Simulation summary

- isolated neutral Xe–Tl atom pair, putative electronic ground state: scalar-relativistic r2SCAN energy of the HOMO with the atoms 1.5 Å apart -2.65 eV, energy of the HOMO with the atoms 1.6 Å apart -2.66 eV, energy of the HOMO with the atoms 1.8 Å apart -2.64 eV, energy of the HOMO with the atoms 2 Å apart -2.61 eV, energy of the HOMO with the atoms 2.2 Å apart -2.59 eV, energy of the HOMO with the atoms 2.4 Å apart -2.60 eV
- isolated neutral Ca–Pb atom pair, putative electronic ground state: scalar-relativistic r2SCAN energy of the HOMO with the atoms 1.3 Å apart -3.79 eV, energy of the HOMO with the atoms 1.4 Å apart -3.62 eV, energy of the HOMO with the atoms 1.5 Å apart -3.47 eV, energy of the HOMO with the atoms 1.6 Å apart -3.36 eV, energy of the HOMO with the atoms 1.8 Å apart -3.18 eV, energy of the HOMO with the atoms 2 Å apart -3.68 eV
- an isolated pair of neutral Na atoms, lowest electronic state found: scalar-relativistic r2SCAN energy of the HOMO with the atoms 2.4 Å apart -3.35 eV, energy of the HOMO with the atoms 2.6 Å apart -3.28 eV
- an isolated pair of neutral In and Ir atoms, lowest electronic state found: scalar-relativistic r2SCAN energy of the HOMO with the atoms 0.9 Å apart -6.41 eV, energy of the HOMO with the atoms 1 Å apart -6.20 eV, energy of the HOMO with the atoms 1.1 Å apart -5.67 eV, energy of the HOMO with the atoms 1.2 Å apart -5.28 eV, energy of the HOMO with the atoms 1.3 Å apart -5.07 eV, energy of the HOMO with the atoms 1.4 Å apart -4.93 eV
- isolated neutral N–I atom pair, putative electronic ground state: scalar-relativistic r2SCAN energy of the HOMO with the atoms 0.2 Å apart -6.77 eV, energy of the HOMO with the atoms 0.25 Å apart -6.76 eV, energy of the HOMO with the atoms 0.3 Å apart -5.95 eV, energy of the HOMO with the atoms 0.35 Å apart -4.09 eV, energy of the HOMO with the atoms 0.4 Å apart -3.67 eV, energy of the HOMO with the atoms 0.45 Å apart -3.52 eV
- isolated neutral Mg–Pb atom pair, putative electronic ground state: scalar-relativistic r2SCAN energy of the HOMO with the atoms 0.6 Å apart -5.65 eV, energy of the HOMO with the atoms 0.7 Å apart -5.72 eV, energy of the HOMO with the atoms 0.8 Å apart -6.13 eV, energy of the HOMO with the atoms 0.9 Å apart -6.23 eV, energy of the HOMO with the atoms 1 Å apart -5.34 eV, energy of the HOMO with the atoms 1.1 Å apart -4.92 eV
- an isolated pair of neutral S and Cr atoms, lowest electronic state found: scalar-relativistic r2SCAN energy of the HOMO with the atoms 1.1 Å apart -4.30 eV, energy of the HOMO with the atoms 1.2 Å apart -3.65 eV, energy of the HOMO with the atoms 1.3 Å apart -4.06 eV, energy of the HOMO with the atoms 1.4 Å apart -3.70 eV, energy of the HOMO with the atoms 1.5 Å apart -3.86 eV, energy of the HOMO with the atoms 1.6 Å apart -4.05 eV
- isolated neutral Pd–Hg atom pair, putative electronic ground state: scalar-relativistic r2SCAN energy of the HOMO with the atoms 0.9 Å apart -6.26 eV, energy of the HOMO with the atoms 1 Å apart -5.89 eV, energy of the HOMO with the atoms 1.1 Å apart -4.91 eV, energy of the HOMO with the atoms 1.2 Å apart -5.00 eV, energy of the HOMO with the atoms 1.3 Å apart -4.51 eV, energy of the HOMO with the atoms 1.4 Å apart -4.34 eV
- isolated neutral Mo–Hf atom pair, putative electronic ground state: scalar-relativistic r2SCAN energy of the HOMO with the atoms 1.4 Å apart -3.41 eV, energy of the HOMO with the atoms 1.5 Å apart -3.00 eV, energy of the HOMO with the atoms 1.6 Å apart -3.52 eV, energy of the HOMO with the atoms 1.8 Å apart -3.53 eV, energy of the HOMO with the atoms 2 Å apart -3.77 eV, energy of the HOMO with the atoms 2.2 Å apart -3.58 eV
- isolated neutral F–Xe atom pair, putative electronic ground state: scalar-relativistic r2SCAN energy of the HOMO with the atoms 1.8 Å apart -5.51 eV, energy of the HOMO with the atoms 2 Å apart -6.69 eV, energy of the HOMO with the atoms 2.2 Å apart -7.72 eV
- isolated neutral Ar–Rh atom pair, putative electronic ground state: scalar-relativistic r2SCAN energy of the HOMO with the atoms 2 Å apart -4.04 eV, energy of the HOMO with the atoms 2.2 Å apart -3.78 eV, energy of the HOMO with the atoms 2.4 Å apart -3.81 eV, energy of the HOMO with the atoms 2.6 Å apart -4.39 eV, energy of the HOMO with the atoms 2.8 Å apart -4.54 eV, energy of the HOMO with the atoms 3 Å apart -4.66 eV
- isolated neutral Kr–Sb atom pair, putative electronic ground state: scalar-relativistic r2SCAN energy of the HOMO with the atoms 2.2 Å apart -3.76 eV, energy of the HOMO with the atoms 2.4 Å apart -3.87 eV, energy of the HOMO with the atoms 2.6 Å apart -3.99 eV, energy of the HOMO with the atoms 2.8 Å apart -4.54 eV, energy of the HOMO with the atoms 3 Å apart -4.95 eV, energy of the HOMO with the atoms 3.25 Å apart -5.31 eV
- isolated neutral Y–Pd atom pair, putative electronic ground state: scalar-relativistic r2SCAN energy of the HOMO with the atoms 2.2 Å apart -3.45 eV
- isolated neutral V–Hg atom pair, putative electronic ground state: scalar-relativistic r2SCAN energy of the HOMO with the atoms 0.3 Å apart -5.69 eV, energy of the HOMO with the atoms 0.35 Å apart -5.24 eV, energy of the HOMO with the atoms 0.4 Å apart -3.49 eV, energy of the HOMO with the atoms 0.45 Å apart -3.70 eV, energy of the HOMO with the atoms 0.5 Å apart -3.58 eV, energy of the HOMO with the atoms 0.6 Å apart -3.88 eV
- isolated neutral Mn–Hg atom pair, putative electronic ground state: scalar-relativistic r2SCAN energy of the HOMO with the atoms 0.3 Å apart -1.69 eV, energy of the HOMO with the atoms 0.35 Å apart -3.21 eV, energy of the HOMO with the atoms 0.4 Å apart -4.67 eV, energy of the HOMO with the atoms 0.45 Å apart -4.79 eV, energy of the HOMO with the atoms 0.5 Å apart -4.88 eV, energy of the HOMO with the atoms 0.6 Å apart -4.52 eV
- an isolated pair of neutral Ga and Xe atoms, lowest electronic state found: scalar-relativistic r2SCAN energy of the HOMO with the atoms 1.3 Å apart -2.63 eV, energy of the HOMO with the atoms 1.4 Å apart -2.67 eV, energy of the HOMO with the atoms 1.5 Å apart -2.69 eV, energy of the HOMO with the atoms 1.6 Å apart -2.70 eV, energy of the HOMO with the atoms 1.8 Å apart -2.71 eV, energy of the HOMO with the atoms 2 Å apart -2.72 eV